Calculated properties

r2SCAN + one-dimensional multiphonon theory with HSE06 coupling gives a Zn–Ga defect pair (Zn_Ga–Ga_Zn) in InGaZnO4 [P2/m, monoclinic] (no cation disorder, net spin moment 1 μB in charge state +1 and 0 μB in charge state 0, charge state 0 being a metastable configuration) (remark: one charge would lose its carrier to a band; from an extrapolated curve; such values missed their lab check badly, and real capture can be far faster) a hole trapping cross-section at 300 K, direct multiphonon mechanism, trap charge 0 before capture of 2.7e-18 cm².
r2SCAN with a full core hole gives an O atom (neighbours Zn at 1.95 Å (which has 4 O), Zn at 1.97 Å (4 O), In at 2.17 Å (5 O), In at 2.48 Å (6 O)) in indium zinc oxide (amorphous, 1 In per 2 Zn) (pristine, quenched model 6, 1 eV broadening, energies calibrated against the measured ZnO peak) (remark: such values missed their lab check; a learned potential made the glass) an O K-edge onset energy (σ = 0.25 Mb) of 531.40 eV, a centroid energy of the O K-edge absorption spectrum between 528 and 548 eV of 538.23 eV, an energy position of peak 1 of 2 in the O K-edge X-ray absorption near-edge structure of 533.9 eV and an absorption peak position E_peak at the O K edge (peak 2 of 2) of 537.9 eV.
PBE0-D3(BJ)//ωB97X-D3(BJ) predicts that the gas-phase ligand exchange PtH2(MeCp)(CH3) + AlH3 → PtH3(MeCp) + AlH2(CH3) (remark: not checked against measurements) has a H(products) − H(reactants) at 298 K of -68.3 kJ/mol.
r2SCAN+rVV10 gives Ba-doped polar orthorhombic HfO2 (Pca2₁) with Ba on 6.25% of cation sites and charge-compensating vacancies on 3.12% of O sites ((111) film, biaxial strain ε = 0%, one quasi-random cation arrangement in a Hf30Ba2O62 cell) (remark: not checked against measurements) a mean static k value at fixed strain of 21.5, a low-frequency dielectric constant along the growth direction at constant strain of 22.2, a direction-averaged optical permittivity of 4.69, a static dielectric tensor component ε11 at fixed strain, with 1 along the long axis a of 19.9, an εb at fixed strain (static) of 21.6 and a static k value along the polar c axis at fixed strain of 23.2.
PBEsol predicts that randomly placed F atoms on N sites in HfN [Fm-3m] (12.0 per 100 lattice sites, or 24% of the N sites) (remark: the lattice partly rebuilt itself on relaxing; a cell changed shape, which a film might not allow) has a shortest F–F distance of 2.07 Å, a minimum F–N nearest-neighbor distance of 2.27 Å, a minimum F–Hf nearest-neighbor distance of 2.02 Å, a shortest N–N distance of 2.91 Å, a minimum N–Hf nearest-neighbor distance of 2.05 Å and a shortest Hf–Hf distance of 2.83 Å.
optB88-vdW//rev-vdW-DF2 predicts that the reaction Ni(CH2CHCH2)(Cp)* → Ni(CH2CHCH)(Cp)* + H* on Ni/Si-terminated NiSi(111) precovered with 4.3 I per nm² (simulation cell of 1.16 nm² in the surface plane) (remark: the same calculation in rev-vdW-DF2 missed its lab check on clean surfaces' barriers; the layer rearranges into a higher form than its reference, and a lower one may exist) has an intrinsic activation energy of the surface step, from the adsorbed reactant of 1.07 eV.
HSE06 on r2SCAN geometries predicts that an O atom (bonded to 3 In; 1.95 Å from the defect) at interstitial H (charge +1; as a hydroxyl; nearest metals In at 2.7 Å, In at 2.8 Å, Zn at 2.8 Å, In at 2.9 Å and In at 3.1 Å) in indium zinc oxide (amorphous, 2 In per 1 Zn) (remark: such values missed their lab check; a learned potential made the glass) has a NQCC C_Q for ¹⁷O of 3.05 MHz.
HSE06 predicts that Cu on the Mg site in MgO (charge 0, spin 1/2, about D4h symmetry, nucleus: Mg with 6 O at 2.09 to 2.17 Å, 4.2 Å from the atom with the most spin, mean of 2 alike) (remark: the isotropic part lacks core polarization) has a smallest-magnitude principal value of the ²⁵Mg hyperfine tensor of -1.12 MHz, an intermediate-magnitude principal value of the ²⁵Mg hyperfine tensor of -1.12 MHz and a ²⁵Mg HFC principal component Aii (largest in magnitude) of -1.87 MHz.
r2SCAN gives an O atom (bonded to 4 Zn; 3.85 Å from the defect) at interstitial H (charge -1; as a hydroxyl; nearest metals Zn at 2.3 Å, Zn at 2.5 Å, Zn at 2.5 Å, Zn at 2.6 Å and Zn at 2.9 Å) in amorphous InGaZnO_x (In/Ga/Zn molar ratio 1/1/4) (remark: such values missed their lab check; a learned potential made the glass; metals trap two of the electrons, and in HSE06 such forms are almost never as stable as charge +1; includes a lasting rearrangement of the glass) a NQCC C_Q for ¹⁷O of 2.79 MHz and an asymmetry parameter η of the electric field gradient tensor of 0.33.
ωB97M-V/SMD//B3LYP-D4 predicts that the aqueous oxidation of the Ge-H bond of GeH2(GeH3)-H (a cluster model of germanium) by H2O2 with F⁻ (3 extra waters included explicitly, relative to the preassociated etchant at 1 M, single-step oxidation path) (remark: this method missed its lab check; B3LYP-D4 and ωB97M-V disagree, so the saddle may be misplaced; probably too high, as this functional overestimates saddles with a long O-O bond; ωB97M-V's barriers for Ge and SiGe are far above those from measured etch rates) has a contribution of the gas-phase electronic energy to Δ‡G at T = 25 °C of 137.1 kJ/mol, an implicit solvation term in ΔG‡ (25 °C) of -5.1 kJ/mol, a ZPE correction to the activation free energy at 25 °C of -8.8 kJ/mol, a thermal enthalpy component of the free energy barrier at 25 °C of 3.4 kJ/mol and an entropic component of the activation free energy (−TΔS, 25 °C) of 40.9 kJ/mol.
CCSD(T)//ωB97X-D3(BJ) gives the gas-phase dissociative ionization e⁻ + HfH(NMe2)2 → HfH(NMe2) + NMe2⁺ (rearranged) + 2 e⁻ (remark: not checked against measurements; the spin-orbit correction may lower a closed shell slightly too much) an Eth (thermochemical, 0 K) of 9.67 eV.
PBEsol on rescaled r2SCAN geometries predicts that an interstitial C atom in Ta5N6 [P63/mcm, hexagonal] (C_N plus the kicked-out N atom, p_CH4 = p_H2 = 1 bar, competing compounds not considered) (remark: not checked against measurements; the real crystal is probably full of vacancies, unlike this ideal one) has a log10 of the equilibrium concentration of dissolved C in atoms per host atom at 100 °C of -60.8, a log10 of the equilibrium concentration of dissolved C in atoms per host atom at 400 °C of -31.6 and a log10 of the equilibrium concentration of dissolved C in atoms per host atom at 800 °C of -17.8.